Simulation summary

ZnZr$_8$N$_4$ (zinc zirconium nitride) (space group No. 87), interstitial Ga atom; r²SCAN (remark: with one Zn atom pushed out of its site, for that concentration alone, with the framework broken); E$_{bind}$ (single Ga interstitial): -0.16 eV
Rh$_2$WO$_6$ (rhodium tungsten oxide) (space group No. 136), interstitial Ga atom; r²SCAN; E$_{bind}$ (single Ga interstitial): -1.18 eV; volume occupied by a single inserted Ga atom: 15.9 Å³; M$_{tot}$(host cell + one Ga atom) − M$_{tot}$(host cell): 2.62 μ_B
RuO$_3$ (ruthenium oxide) (space group No. 182), interstitial Ga atom; r²SCAN; E$_{bind}$ (single Ga interstitial): 5.85 eV; volume occupied by a single inserted Ga atom: 9.0 Å³; M$_{tot}$(host cell + one Ga atom) − M$_{tot}$(host cell): 0.03 μ_B
Mg3MoO6 (space group R3), interstitial Ga; r²SCAN; E$_{bind}$ (single Ga interstitial): -0.90 eV; volume occupied by a single inserted Ga atom: 12.0 Å³; M$_{tot}$(host cell + one Ga atom) − M$_{tot}$(host cell): 3 μ_B